First-principles data

compound; system; theory; remark; computed bandgap from the top of the filled bands to the bottom of the empty bands in the doped cell, on the sampled k-mesh [eV]
AlN (P63mc) with C on 1.39% of the Al sites (6.7×10²⁰ cm⁻³); periodic array of neutral dopants, at the undoped r2SCAN lattice, site symmetry m, no spin-orbit coupling; LAK on r2SCAN geometries; "not checked against measurements; another form is close in energy, and other methods may prefer it; other states lie between the host-like edges"; 2.326
2H-MoS2 (space group P63/mmc) with O replacing 2.08% of the S atoms (7.7×10²⁰ cm⁻³); bulk layered material, ordered neutral dopants, lattice constants fixed at pristine r2SCAN+rVV10 values, SOC neglected; TASK on r2SCAN+rVV10 geometries; "not checked against measurements; other states lie between the host-like edges"; 1.038
γ-InSe:Sn (R3m) with 2% of In replaced by Sn (3.4 × 10^20 cm^-3); bulk layered crystal, periodic array of neutral dopants, site beside 3 Se and 1 In (in its layer's upper half, along z), at the undoped r2SCAN+rVV10 lattice, site symmetry m, no spin-orbit coupling; r2SCAN on r2SCAN+rVV10 geometries; "not checked against measurements; another form is close in energy, and other methods may prefer it; a negative gap means that bands overlap; its carriers are neither clearly free nor bound"; -0.037
Mg-doped 4H-SiC (P6₃mc, 3.0×10²¹ cm⁻³, 6.25% of Si sites substituted); uncharged dopants in a regular array, each on a quasi-cubic site next to 4 carbon atoms, r2SCAN lattice as before doping, 3m symmetry at the dopant, SOC ignored; TASK on r2SCAN geometries; "not checked against measurements; another form is close in energy, and other methods may prefer it"; 0.008
Ti-doped Ge (Fd-3m, 3.4×10²⁰ cm⁻³, 0.781 at.% substitutional Ti); neutral dopants arranged periodically, fixed undoped r2SCAN cell, without spin-orbit interaction, Ec evaluated at L; HSE06 on r2SCAN geometries; "not checked against measurements; other states lie between the host-like edges"; 0.777
3C-SiC crystal (F-43m) with 1.5×10²¹ zinc atoms per cubic centimeter incorporated on 3.12% of its silicon sites; non-SOC calculation, ordered array of neutral impurities, host at its undoped r2SCAN lattice constants; HSE06 on r2SCAN geometries; "not checked against measurements; a negative gap means that bands overlap; its carriers are neither clearly free nor bound"; -0.228